DFT results

[GFN1-xTB (tight binding)] cubic Ge4Si3Sn (No. 215), biaxial ε_∥ = +2%, (001) plane (remark: without LO-TO splitting): highest phonon wavenumber at q = 0 (without LO–TO splitting) = 322 cm^-1